Relaxed structures from a DFT study of an extra Cl atom in amorphous W36Si14N50

They can include metastable forms, forms that only their symmetry keeps from distorting, and reference structures, such as a clean host or a free molecule. Many lattices were held, and may come from another functional. Learned potentials proposed many of the starting structures, and made any amorphous part.

A cell of the glass with one added Cl atom (1 Cl, 56 N, 16 Si and 40 W atoms), relaxed in r2SCAN:
113
Lattice="10.8911 -0.09 -0.0372 -0.0895 11.0864 0.0678 -0.0329 0.0696 11.2169" pbc="T T T"
W 0.549 10.123 0.13
Si 3.874 3.717 0.197
W 0.898 4.451 0.382
N 1.307 0.951 0.487
W 8.304 6.103 0.485
Si 5.663 0.2 0.666
W 6.089 8.029 0.81
N 10.544 5.812 0.856
W 0.028 2.197 1.024
N 4.65 6.456 0.978
N 4.016 0.087 1.073
N 8.823 2.633 1.181
N 6.523 9.927 1.208
N 2.536 4.312 1.27
N 5.095 3.784 1.43
W 0.386 7.838 1.527
N 6.296 1.418 1.642
Si 9.517 4.316 1.639
N 8.352 7.79 1.591
W 8.537 9.739 1.629
W 6.156 5.491 1.816
N 2.068 7.532 1.989
N 10.803 9.788 2.104
Si 7.825 1.725 2.309
W 3.968 7.575 2.619
N 8.581 0.276 2.742
N 3.304 2.186 2.744
N 6.113 7.33 2.719
N 0.42 1.723 2.885
W 5.226 2.603 2.899
W 3.783 0.189 3.009
W 1.746 3.16 2.956
N 10.206 6.953 3.214
W 8.011 6.843 3.436
N 3.857 9.259 3.357
Si 0.354 11.075 3.376
Si 10.406 5.233 3.529
N 7.313 2.739 3.564
N 6.651 5.318 3.917
N 8.08 8.794 3.893
N 1.981 10.934 3.909
N 1.177 4.928 3.958
N 3.859 6.207 3.986
N 4.773 3.668 4.596
Si 7.654 4.002 4.643
N 9.02 5.135 4.595
N 10.158 10.461 4.614
Si 5.581 0.061 4.689
Si 5.118 5.325 4.734
W 10.023 8.323 4.665
W 8.084 10.51 4.651
N 1.152 8.293 4.89
W 2.197 6.623 5.065
Cl 10.259 2.512 5.25
N 2.318 2.62 5.313
W 2.731 9.673 5.336
Si 4.043 2.739 5.802
N 3.692 7.921 5.81
N 5.272 1.387 5.946
N 6.027 9.77 5.95
W 1.081 4.317 6.037
N 7.948 0.602 6.271
N 7.275 3.577 6.299
W 9.787 6.138 6.271
N 5.382 5.866 6.359
N 2.67 5.482 6.623
N 1.109 10.512 6.557
W 9.871 10.693 6.572
W 1.417 1.608 6.833
Si 6.811 1.918 6.756
W 5.571 7.915 6.781
W 0.604 8.485 6.897
Si 8.161 7.756 7.01
W 4.32 10.803 7.095
N 4.137 3.394 7.396
W 7.064 5.342 7.377
N 10.438 4.486 7.462
W 7.325 9.997 7.493
N 10.47 1.144 7.742
W 3.187 8.015 7.753
N 3.022 1.046 7.85
W 4.184 5.319 8.007
W 1.325 5.694 8.152
N 10.76 7.098 8.177
W 2.108 10.24 8.361
W 0.106 3.037 8.522
W 2.724 3.009 8.684
W 9.177 5.861 8.842
N 8.048 0.327 8.984
Si 6.627 1.359 9.079
Si 9.774 0.38 9.191
N 2.777 6.714 9.24
W 5.075 9.415 9.177
W 10.078 8.848 9.306
W 7.089 7.621 9.422
W 6.612 4.798 9.734
N 1.302 4.277 9.757
N 6.974 2.729 10.031
N 4.538 4.687 10.047
N 5.769 0.195 10.132
N 9.936 1.933 10.133
N 8.953 7.35 10.133
W 4.605 6.767 10.198
N 8.733 4.539 10.27
N 2.28 10.595 10.307
W 2.424 8.563 10.354
N 3.431 2.341 10.538
W 7.453 10.049 10.502
Si 8.541 2.862 10.649
N 0.538 8.144 10.739
N 4.312 8.725 11.032
N 9.374 10.066 11.105
Si 2.883 0.87 11.187

A cell of the glass after its guest was taken out (56 N, 16 Si and 40 W atoms), relaxed in r2SCAN:
112
Lattice="10.8911 -0.09 -0.0372 -0.0895 11.0864 0.0678 -0.0329 0.0696 11.2169" pbc="T T T"
Si 2.894 0.795 0.008
Si 3.864 3.706 0.201
W 0.519 10.118 0.169
W 0.892 4.448 0.369
W 8.305 6.107 0.481
N 1.315 0.908 0.644
Si 5.666 0.206 0.661
W 6.09 8.031 0.812
N 10.547 5.82 0.867
N 4.651 6.455 0.989
N 4.023 0.086 1.079
W 0.034 2.193 1.077
N 8.835 2.614 1.153
N 6.524 9.93 1.2
N 2.522 4.296 1.259
N 5.085 3.782 1.436
W 0.381 7.839 1.541
N 6.296 1.428 1.633
Si 9.515 4.316 1.618
N 8.349 7.788 1.589
W 8.537 9.742 1.624
W 6.157 5.487 1.816
N 2.069 7.545 1.995
N 10.777 9.796 2.132
Si 7.827 1.73 2.293
W 3.971 7.58 2.624
N 8.567 0.273 2.731
N 6.129 7.327 2.716
N 3.302 2.2 2.79
W 5.215 2.6 2.899
W 3.769 0.198 3.005
N 0.319 1.786 3.03
W 1.705 3.164 2.984
N 10.2 6.952 3.223
Si 0.415 0.019 3.329
W 8.019 6.837 3.435
N 3.854 9.27 3.354
Si 10.401 5.227 3.502
N 7.337 2.733 3.564
N 6.673 5.314 3.926
N 8.077 8.796 3.871
N 1.959 10.941 3.907
N 1.156 4.919 3.963
N 3.887 6.216 3.995
N 4.785 3.674 4.607
Si 7.667 3.992 4.645
N 9.086 5.046 4.628
W 8.063 10.505 4.639
N 10.134 10.492 4.626
Si 5.572 0.056 4.683
Si 5.139 5.328 4.746
W 10.004 8.32 4.676
N 1.129 8.306 4.878
W 2.239 6.679 5.067
N 2.314 2.607 5.322
W 2.7 9.667 5.323
Si 4.067 2.735 5.806
N 3.725 7.948 5.81
N 5.276 1.38 5.944
N 6.019 9.768 5.946
W 1.207 4.328 6.026
N 7.951 0.604 6.247
N 7.303 3.562 6.3
W 9.791 6.145 6.264
N 5.39 5.866 6.376
N 2.689 5.507 6.638
N 1.105 10.504 6.58
W 9.849 10.66 6.577
W 1.473 1.556 6.816
Si 6.818 1.911 6.751
W 5.577 7.92 6.793
W 0.608 8.485 6.903
Si 8.171 7.769 7.005
W 4.321 10.79 7.095
N 10.466 4.468 7.317
N 4.129 3.39 7.398
W 7.077 5.341 7.382
W 7.319 9.999 7.489
N 10.413 1.196 7.576
W 3.171 7.997 7.752
N 3.063 1.027 7.889
W 4.188 5.316 8.027
W 1.313 5.709 8.16
N 10.748 7.103 8.172
W 0.109 3.039 8.409
W 2.115 10.234 8.388
W 2.705 2.989 8.678
W 9.183 5.879 8.842
N 8.049 0.333 8.972
Si 9.78 0.413 9.108
Si 6.629 1.363 9.073
W 5.074 9.399 9.184
N 2.767 6.697 9.264
W 10.073 8.866 9.301
W 7.075 7.607 9.419
N 1.221 4.255 9.729
W 6.618 4.79 9.74
N 7.004 2.729 10.019
N 5.771 0.198 10.127
N 9.984 1.946 10.063
N 4.551 4.672 10.058
N 8.949 7.36 10.126
W 4.592 6.762 10.209
N 8.757 4.544 10.259
N 2.241 10.608 10.335
W 2.425 8.565 10.36
W 7.455 10.051 10.492
N 3.389 2.332 10.555
Si 8.584 2.858 10.616
N 0.537 8.157 10.744
N 4.306 8.723 11.042
N 9.372 10.062 11.096

A cell of the glass after its guest was taken out (56 N, 16 Si and 40 W atoms), relaxed in r2SCAN:
112
Lattice="10.8911 -0.09 -0.0372 -0.0895 11.0864 0.0678 -0.0329 0.0696 11.2169" pbc="T T T"
W 0.561 10.165 0.079
Si 3.882 3.745 0.184
W 0.89 4.518 0.397
W 8.286 6.134 0.464
N 1.321 0.966 0.577
Si 5.693 0.2 0.655
W 6.079 8.026 0.791
N 4.66 6.448 0.936
N 10.506 5.902 1.005
N 4.041 0.098 1.056
W 0.046 2.25 1.066
N 8.841 2.698 1.174
N 2.535 4.304 1.248
N 6.546 9.915 1.195
N 5.117 3.803 1.406
W 0.385 7.918 1.409
N 6.311 1.44 1.608
N 8.517 7.819 1.589
W 8.605 9.809 1.564
Si 9.496 4.396 1.669
W 6.177 5.505 1.835
N 2.032 7.522 1.925
N -0.048 9.892 2.106
Si 7.832 1.774 2.266
N 8.644 0.342 2.648
W 3.899 7.551 2.62
N 5.967 7.342 2.745
N 3.334 2.197 2.774
W 5.238 2.622 2.878
W 3.813 0.194 2.972
N 0.367 1.789 2.998
W 1.736 3.172 2.986
Si 0.474 0.021 3.289
W 7.859 7.14 3.329
N 3.833 9.255 3.325
N 7.297 2.672 3.599
Si 10.306 4.966 3.715
N 7.893 8.987 3.877
N 2.017 10.952 3.865
N 1.155 4.89 3.984
N 6.857 5.338 3.988
N 3.915 6.188 3.996
N 9.742 6.591 4.073
N 4.827 3.682 4.592
N 10.189 10.536 4.583
W 8.125 10.707 4.582
Si 5.605 0.034 4.677
Si 7.763 3.869 4.726
Si 5.229 5.335 4.734
N 0.926 8.356 4.83
W 9.76 8.458 4.797
N 9.427 4.209 4.973
W 2.262 6.791 5.048
W 2.591 9.497 5.19
N 2.318 2.586 5.302
Si 4.06 2.742 5.777
N 3.787 7.955 5.789
N 5.239 1.35 5.93
N 5.968 9.758 6.01
W 1.104 4.288 6.057
W 9.918 5.971 6.201
N 7.935 0.617 6.265
N 7.189 3.504 6.358
N 5.381 5.864 6.391
N 2.648 5.421 6.538
N 1.1 10.499 6.564
W 9.874 10.713 6.557
W 1.461 1.571 6.822
Si 6.74 1.861 6.789
W 5.579 7.917 6.847
Si 8.153 7.664 6.904
W 0.615 8.483 6.89
W 4.33 10.752 7.097
W 7.065 5.259 7.339
N 4.135 3.393 7.374
W 7.354 9.978 7.471
N 10.441 1.198 7.632
N 10.444 4.54 7.552
W 3.11 8.01 7.697
N 3.104 1.029 7.817
W 4.12 5.32 7.984
W 1.313 5.732 8.13
N 10.688 7.113 8.115
W 2.131 10.245 8.356
W 0.15 3.022 8.465
W 2.727 2.985 8.682
W 9.159 5.866 8.798
N 8.054 0.335 8.965
Si 9.788 0.423 9.135
Si 6.635 1.366 9.096
N 2.752 6.721 9.241
W 10.049 8.878 9.244
W 5.102 9.413 9.193
W 7.124 7.603 9.377
W 6.617 4.802 9.711
N 1.226 4.299 9.769
N 7.011 2.742 10.026
N 4.548 4.699 10.011
N 5.777 0.199 10.127
N 9.969 1.966 10.101
W 4.611 6.793 10.139
N 8.981 7.367 10.113
N 8.734 4.589 10.279
W 2.461 8.583 10.342
N 2.292 10.641 10.291
N 3.433 2.357 10.543
W 7.467 10.057 10.484
Si 8.583 2.903 10.634
N 0.553 8.199 10.653
N 4.334 8.736 11.034
N 9.4 10.07 11.02
Si 2.883 0.896 11.202

A cell of the glass with one added Cl atom (1 Cl, 56 N, 16 Si and 40 W atoms), relaxed in r2SCAN:
113
Lattice="11.0828 0.0322 0.0077 0.0315 11.0505 0.2128 0.0073 0.2096 10.8461" pbc="T T T"
N 9.185 6.496 0.237
N 4.465 8.008 0.157
Si 1.68 0.244 0.422
N 4.299 3.912 0.374
Si 4.666 0.359 0.585
W 4.139 6.08 0.712
N 3.232 10.504 0.838
N 9.884 1.821 0.935
Si 7.636 6.52 0.945
Si 7.297 9.52 0.895
N 7.136 1.789 1
N 1.921 1.889 0.965
W 8.491 3.396 0.968
Cl 1.827 5.067 1.336
N 5.716 10.126 1.271
N 8.681 10.38 1.405
W 5.904 3.425 1.512
N 10.145 4.494 1.546
W 0.398 2.986 1.696
N 10.478 8.187 1.733
N 0.463 10.679 1.717
N 4.658 1.575 1.845
W 3.083 3.104 1.947
N 7.426 5.031 1.917
N 2.846 7.425 1.912
N 7.448 8.047 1.863
W 4.16 8.984 1.98
W 8.228 1.063 2.493
W 10.443 6.285 2.473
W 1.203 8.681 2.576
Si 4.756 5.094 2.928
W 9.236 8.984 3
Si 0.117 0.267 3.108
Si 5.56 0.966 3.251
N 0.229 1.957 3.346
N 6.579 2.364 3.417
Si 8.24 5.677 3.352
W 2.349 6.127 3.513
N 6.911 10.826 3.523
N 9.638 10.817 3.742
N 3.076 2.596 3.814
N 4.66 8.543 3.814
N 0.543 5.369 3.909
W 6.904 8.727 3.944
N 1.283 10.268 4.076
W 1.305 3.317 4.31
N 4.486 0.225 4.41
N 7.156 6.639 4.365
N 1.921 7.953 4.385
N 8.492 4.443 4.528
W 5.01 6.742 4.613
W 3.03 9.598 4.715
W 8.122 2.544 4.763
N 3.221 5.736 5.247
W 0.055 8.834 5.204
W 10.218 5.219 5.401
W 8.291 10.601 5.383
W 3.504 1.769 5.474
W 8.824 7.675 5.51
N 9.34 1.387 5.738
N 6.866 0.992 5.845
N 10.646 7.089 5.976
N 6.442 9.489 5.98
W 7.205 5.21 6.132
Si 5.541 10.965 6.056
W 5.997 3.01 6.244
N 0.794 4.245 6.185
Si 1.239 1.72 6.313
N 5.768 6.617 6.508
N 3.557 9.081 6.45
N 4.036 3.321 6.59
W 4.128 5.308 6.848
W 10.206 2.861 6.913
W 10.607 11.048 6.93
N 4.413 0.499 7.024
N 0.85 9.589 6.993
Si 6.438 8.146 7.106
W 2.511 10.827 7.311
N 8.637 10.601 7.532
W 8.063 1.506 7.592
N 8.121 8.008 7.619
W 9.35 6.095 7.862
N 6.288 2.559 8.037
W 1.277 3.948 8.045
Si 3.669 8.322 7.978
N 7.538 5.379 8.133
N 3.082 6.707 8.14
W 4.193 1.973 8.436
N 5.339 8.4 8.384
N 10.341 4.311 8.477
Si 8.451 9.347 8.761
W 1.059 1.435 8.855
N 10.863 6.939 8.894
N 2.772 9.396 8.974
N 2.651 2.862 9.138
Si 1.601 6.824 9.186
W 0.751 9.98 9.161
W 3.564 4.734 9.395
Si 6.265 5.253 9.385
N 8.523 0.993 9.583
N 1.492 5.167 9.589
W 9.811 2.638 9.652
N 9.886 9.465 9.707
N 5.093 1.27 9.947
W 6.965 2.168 9.882
Si 5.862 8.224 9.966
N 7.228 9.276 10.052
W 10.439 5.303 10.346
N 6.883 4.061 10.515
N 6.335 6.633 10.568
W 10.903 8.037 10.757
W 2.415 8.623 10.84
W 10.178 11.232 10.879

A cell of the glass after its guest was taken out (56 N, 16 Si and 40 W atoms), relaxed in r2SCAN:
112
Lattice="11.0828 0.0322 0.0077 0.0315 11.0505 0.2128 0.0073 0.2096 10.8461" pbc="T T T"
N 9.231 6.481 0.315
Si 1.694 0.313 0.447
N 4.298 3.894 0.39
Si 4.671 0.38 0.603
W 4.139 6.022 0.793
N 9.931 1.852 0.909
Si 7.285 9.528 0.904
N 3.227 10.538 0.86
N 7.165 1.789 1.003
N 1.92 1.968 0.992
W 8.512 3.402 0.986
Si 7.652 6.521 0.961
N 5.694 10.116 1.277
N 8.674 10.398 1.407
W 5.917 3.421 1.52
N 10.156 4.495 1.583
W 0.454 3.081 1.737
N 10.455 8.246 1.707
N 0.474 10.7 1.71
N 4.681 1.601 1.845
N 2.807 7.298 1.822
W 3.065 3.252 1.939
N 7.457 5.035 1.943
N 7.447 8.054 1.865
W 4.114 8.945 1.898
W 10.471 6.315 2.415
W 8.242 1.062 2.501
W 1.202 8.644 2.537
Si 4.802 5.046 2.971
W 9.235 8.994 3.009
Si 0.141 0.276 3.107
Si 5.552 0.967 3.248
N 0.271 1.97 3.353
N 6.596 2.354 3.412
Si 8.267 5.701 3.375
W 2.359 5.976 3.368
N 6.915 10.832 3.527
N 3.091 2.627 3.79
N 4.65 8.534 3.75
N 9.658 10.822 3.754
N 0.549 5.335 3.899
W 6.907 8.738 3.946
N 1.303 10.242 4.043
W 1.327 3.323 4.324
N 1.907 7.898 4.329
N 4.477 0.215 4.399
N 7.154 6.658 4.372
N 8.488 4.457 4.557
W 4.998 6.747 4.591
W 3.018 9.505 4.703
W 8.1 2.56 4.769
W 0.054 8.81 5.142
N 3.232 5.644 5.15
W 3.502 1.778 5.449
W 10.252 5.231 5.366
W 8.285 10.608 5.393
W 8.81 7.683 5.55
N 9.335 1.411 5.734
N 6.856 0.998 5.852
N 10.631 7.088 5.976
N 6.428 9.488 5.982
Si 5.529 10.97 6.044
W 7.187 5.224 6.132
N 0.799 4.263 6.213
Si 1.249 1.734 6.326
W 5.981 3.012 6.268
N 3.53 9.04 6.448
N 5.739 6.624 6.499
N 4.022 3.31 6.62
W 4.09 5.319 6.811
W 10.218 2.866 6.915
N 0.839 9.601 6.946
W 10.606 11.053 6.903
N 4.393 0.491 7.013
Si 6.417 8.146 7.112
W 2.496 10.822 7.299
N 8.638 10.614 7.533
W 8.065 1.52 7.592
N 8.104 8.018 7.634
W 9.36 6.107 7.859
N 6.276 2.551 8.05
Si 3.649 8.304 7.988
W 1.263 3.971 8.087
N 7.543 5.375 8.127
N 3.064 6.682 8.142
W 4.172 1.956 8.445
N 5.32 8.389 8.392
N 10.321 4.333 8.486
Si 8.434 9.364 8.771
W 1.044 1.439 8.86
N 10.884 6.916 8.905
N 2.75 9.408 8.96
W 0.723 9.989 9.142
N 2.635 2.851 9.152
Si 1.613 6.796 9.225
W 3.555 4.712 9.435
Si 6.282 5.253 9.396
N 8.53 1.01 9.586
W 9.816 2.659 9.648
N 1.501 5.149 9.703
N 9.87 9.472 9.712
W 6.971 2.177 9.892
N 5.099 1.274 9.951
Si 5.854 8.205 9.974
N 7.208 9.286 10.058
W 10.495 5.285 10.386
N 6.909 4.067 10.529
N 6.378 6.629 10.567
W 10.896 8.038 10.757
W 2.382 8.609 10.797
W 10.186 11.255 10.89
N 4.44 8.168 10.976

A cell of the glass with one added Cl atom (1 Cl, 56 N, 16 Si and 40 W atoms), relaxed in r2SCAN:
113
Lattice="11.0828 0.0322 0.0077 0.0315 11.0505 0.2128 0.0073 0.2096 10.8461" pbc="T T T"
N 4.527 7.972 0.195
Si 1.678 0.377 0.4
N 4.136 3.986 0.406
N 9.233 6.526 0.394
Si 4.641 0.45 0.555
Si 1.581 5.958 0.566
Si 7.273 9.588 0.848
N 3.211 10.589 0.808
N 9.903 1.895 0.861
W 8.445 3.399 0.936
W 3.945 6.067 0.936
Si 7.606 6.574 0.882
N 7.1 1.79 0.958
N 1.889 2.001 1.036
N 5.704 10.223 1.229
N 8.661 10.434 1.395
W 5.871 3.411 1.462
N 10.086 4.44 1.547
N 10.45 8.311 1.636
N 0.475 10.748 1.683
N 4.643 1.64 1.84
W 0.481 3.149 1.793
N 7.41 8.096 1.788
N 7.422 5.09 1.852
W 4.174 9.054 1.903
W 3.072 3.233 2.018
N 2.809 7.506 1.975
W 10.586 6.312 2.235
W 8.213 1.099 2.467
W 1.184 8.714 2.53
Si 4.848 5.012 2.994
W 9.287 9.048 2.958
Si 0.125 0.321 3.082
Si 5.558 1.012 3.233
Si 8.305 5.739 3.251
W 2.294 5.991 3.308
N 0.281 2.008 3.365
N 6.592 2.411 3.388
N 6.908 10.869 3.487
N 4.651 8.648 3.743
N 9.637 10.898 3.694
N 3.071 2.639 3.85
N 0.523 5.346 3.939
W 6.908 8.787 3.86
N 1.267 10.279 4.033
N 7.233 6.718 4.266
N 1.897 7.938 4.344
N 4.475 0.226 4.359
W 1.276 3.368 4.385
N 8.522 4.505 4.437
W 5.111 6.802 4.473
W 3.01 9.58 4.66
W 8.151 2.637 4.759
N 3.43 5.515 4.848
W 0.069 8.847 5.178
W 3.48 1.721 5.448
W 10.237 5.238 5.362
W 8.309 10.64 5.359
W 8.815 7.758 5.501
N 9.334 1.418 5.741
N 6.84 0.944 5.808
N 6.467 9.489 5.929
W 7.135 5.268 5.961
N 10.598 7.107 5.981
Si 5.523 10.93 6.001
W 5.982 2.858 6.174
Si 1.209 1.689 6.283
N 0.693 4.351 6.425
N 5.837 6.78 6.353
N 3.562 9.13 6.393
W 4.517 5.163 6.474
N 3.986 3.221 6.71
W 10.263 2.884 6.832
W 10.6 11.031 6.914
N 4.395 0.422 6.995
N 0.845 9.582 6.991
Si 6.445 8.195 7.088
W 2.488 10.846 7.331
N 8.636 10.627 7.514
W 8.071 1.536 7.555
Cl 2.561 6.595 7.603
N 8.111 8.039 7.624
W 9.327 6.14 7.754
N 7.539 5.334 7.912
Si 3.658 8.433 7.911
N 6.218 2.498 7.985
W 4.036 1.877 8.336
W 0.991 4.084 8.427
N 5.285 8.341 8.36
N 9.95 4.318 8.479
N 4.903 5.16 8.584
Si 8.448 9.389 8.765
W 0.962 1.383 8.873
N 2.525 2.939 8.931
N 10.565 6.925 8.981
N 2.736 9.345 8.982
W 0.73 9.921 9.159
Si 6.489 5.304 9.284
N 8.476 0.989 9.581
W 9.727 2.629 9.586
W 3.331 4.792 9.557
N 9.868 9.482 9.734
W 6.907 2.164 9.844
N 5.017 1.382 9.92
Si 5.873 8.213 9.942
N 7.171 9.368 9.999
N 1.219 4.848 10.306
N 6.561 6.683 10.334
N 6.843 4.075 10.446
W 10.326 5.286 10.354
W 10.94 7.928 10.689
W 2.481 8.625 10.865
W 10.177 11.25 10.875

A cell of the glass with one added Cl atom (1 Cl, 56 N, 16 Si and 40 W atoms), relaxed in r2SCAN:
113
Lattice="11.0828 0.0322 0.0077 0.0315 11.0505 0.2128 0.0073 0.2096 10.8461" pbc="T T T"
N 4.598 7.843 0.17
N 9.275 6.575 0.387
Si 1.718 0.402 0.455
Si 4.723 0.531 0.599
N 4.261 4.107 0.684
Si 1.584 5.78 0.673
Si 7.299 9.587 0.849
N 9.969 1.849 0.872
Si 7.667 6.6 0.932
N 3.279 10.729 0.944
N 7.125 1.755 1.012
W 8.504 3.349 0.998
N 1.965 2 1.06
W 3.97 5.962 1.05
N 5.734 10.23 1.168
N 8.707 10.415 1.402
W 5.967 3.407 1.584
N 10.065 4.443 1.638
N 10.536 8.287 1.71
W 4.079 9.077 1.692
N 0.54 10.696 1.704
W 0.539 3.187 1.761
N 7.441 8.109 1.836
N 4.717 1.669 1.922
N 7.443 5.088 1.859
N 2.831 7.465 1.937
W 3.114 3.213 2.074
W 10.556 6.295 2.353
W 8.295 1.078 2.502
W 1.287 8.671 2.539
W 9.305 9.046 2.987
Si 0.201 0.284 3.1
Si 4.738 4.95 3.228
Si 5.629 1.003 3.289
N 0.351 1.975 3.328
Si 8.253 5.696 3.289
N 6.676 2.394 3.44
W 2.263 5.98 3.357
N 6.961 10.86 3.517
N 4.709 8.706 3.591
N 9.694 10.895 3.722
N 3.097 2.596 3.898
N 0.433 5.272 3.91
W 6.972 8.778 3.92
N 1.358 10.241 4.052
N 7.178 6.68 4.278
N 2.023 7.913 4.317
N 4.558 0.249 4.434
W 1.302 3.347 4.376
W 5.057 6.857 4.446
N 8.387 4.448 4.467
W 3.153 9.592 4.64
W 8.17 2.553 4.85
W 0.174 8.771 5.176
W 10.132 5.124 5.306
N 2.641 5.518 5.324
W 8.946 7.645 5.428
W 8.344 10.65 5.373
W 3.533 1.731 5.509
N 6.9 1.001 5.848
N 9.39 1.383 5.853
W 7.117 5.266 6.011
N 6.518 9.513 5.96
Si 5.578 10.956 6.087
Si 1.222 1.56 6.188
N 10.774 6.988 6.167
W 5.998 2.99 6.251
N 0.673 4.274 6.296
N 5.776 6.727 6.361
N 3.638 9.207 6.386
W 4.131 5.387 6.487
N 4.031 3.323 6.675
W 10.383 2.808 6.935
W 10.658 10.919 6.94
W 1.349 6.082 6.952
N 0.946 9.481 7.03
N 4.459 0.47 7.084
Si 6.533 8.142 7.051
W 2.561 10.842 7.378
N 3.095 6.793 7.544
N 8.678 10.574 7.547
W 8.085 1.467 7.608
N 8.21 7.963 7.6
W 9.471 6.057 7.771
N 7.587 5.284 7.934
Si 3.724 8.311 7.857
N 6.269 2.524 8.026
W 4.001 2.024 8.338
N 5.382 8.348 8.328
N 10.034 4.221 8.523
W 0.966 4.33 8.653
W 1.037 1.387 8.801
Si 8.516 9.302 8.766
N 2.389 2.886 8.876
Cl 4.711 5.03 8.927
N 10.999 6.618 8.947
N 2.83 9.272 8.987
W 0.816 9.841 9.129
Si 6.759 5.287 9.41
N 8.484 0.897 9.627
W 9.728 2.494 9.627
N 9.962 9.336 9.707
W 6.927 2.128 9.887
Si 5.949 8.184 9.905
N 4.984 1.499 9.951
N 7.255 9.328 10.007
N 6.707 6.697 10.34
W 10.236 5.245 10.432
N 6.912 4.028 10.54
N 1.056 4.599 10.642
W 2.517 8.272 10.701
W 11.013 7.912 10.777
W 10.255 11.168 10.88

A cell of the glass after its guest was taken out (56 N, 16 Si and 40 W atoms), relaxed in r2SCAN:
112
Lattice="11.0828 0.0322 0.0077 0.0315 11.0505 0.2128 0.0073 0.2096 10.8461" pbc="T T T"
N 4.238 3.991 0.324
Si 1.697 0.325 0.36
Si 4.665 0.394 0.519
Si 1.623 5.94 0.615
N 3.234 10.535 0.737
W 4.104 6.123 0.785
Si 7.302 9.515 0.844
N 9.945 1.874 0.851
Si 7.537 6.519 0.889
N 7.135 1.738 0.975
N 1.961 1.938 0.986
W 8.469 3.352 0.986
N 5.738 10.178 1.211
N 8.705 10.357 1.374
W 5.886 3.392 1.464
W 0.523 3.218 1.585
N 10.035 4.541 1.601
N 10.525 8.005 1.67
N 0.505 10.69 1.673
N 4.668 1.599 1.8
N 7.432 8.048 1.815
W 3.142 3.207 1.88
N 7.446 5.039 1.9
N 2.863 7.464 1.905
W 4.216 9.017 1.918
W 8.24 1.015 2.484
W 10.685 6.179 2.553
W 1.206 8.693 2.558
Si 4.867 5.076 2.892
W 9.352 8.99 2.913
Si 0.184 0.315 3.056
Si 5.567 0.981 3.217
N 0.307 2.03 3.203
Si 8.346 5.683 3.305
N 6.614 2.36 3.389
W 2.428 6.048 3.357
N 6.915 10.83 3.479
N 9.702 10.854 3.684
N 3.183 2.664 3.756
N 4.718 8.61 3.762
W 6.965 8.757 3.904
N 1.334 10.274 4.026
W 1.352 3.377 4.107
N 0.704 5.351 4.104
N 7.25 6.665 4.3
N 1.962 7.94 4.333
N 4.494 0.244 4.377
N 8.563 4.454 4.514
W 5.089 6.777 4.485
W 8.153 2.573 4.744
W 3.069 9.546 4.699
N 3.363 5.673 5.104
W 0.092 8.829 5.136
W 8.319 10.569 5.331
W 3.518 1.813 5.411
W 10.303 5.238 5.461
W 8.861 7.686 5.499
N 6.907 0.993 5.8
N 9.412 1.49 5.75
N 6.441 9.514 5.941
W 7.218 5.228 6.025
N 10.688 7.146 5.959
Si 5.557 11 6.023
Si 1.253 1.741 6.181
W 6.027 2.982 6.226
N 5.829 6.672 6.393
N 3.48 9.018 6.448
N 4.059 3.31 6.622
W 4.284 5.34 6.708
N 0.56 4.553 6.801
N 0.83 9.624 6.922
W 10.634 11.118 6.895
N 4.392 0.505 6.977
W 10.31 2.917 6.957
Si 6.428 8.186 7.058
W 2.501 10.828 7.285
N 8.659 10.617 7.475
W 8.085 1.532 7.563
N 8.117 8.031 7.576
W 9.213 6.128 7.851
Si 3.627 8.184 7.947
N 6.269 2.528 8.005
N 7.439 5.383 8.065
N 3.436 6.47 8.098
N 5.314 8.409 8.323
W 4.042 1.998 8.376
W 0.955 4.15 8.616
N 9.865 4.296 8.627
Si 8.44 9.379 8.726
W 0.985 1.399 8.805
N 2.695 9.217 8.937
N 2.535 2.997 8.981
N 10.748 6.783 8.988
W 0.752 9.917 9.139
W 3.563 4.833 9.324
Si 6.24 5.195 9.353
N 8.485 0.936 9.574
W 9.713 2.57 9.636
N 9.875 9.46 9.678
N 5.027 1.341 9.885
W 6.933 2.131 9.857
Si 5.838 8.212 9.901
N 7.205 9.273 10.002
W 10.169 5.275 10.441
N 6.881 4.033 10.49
N 6.244 6.596 10.503
N 1.066 4.743 10.601
W 10.872 7.926 10.589
N 8.961 6.752 10.798
N 4.466 8.263 10.95
W 2.466 8.736 10.886
W 10.215 11.213 10.877
